Crystal & Space group & Method & Vacuum work function [eV] \\
\hline
Ti$_{2}$Cr$_{2}$C$_{3}$ (001) surface & C2/m & r2SCAN & 4.28 \\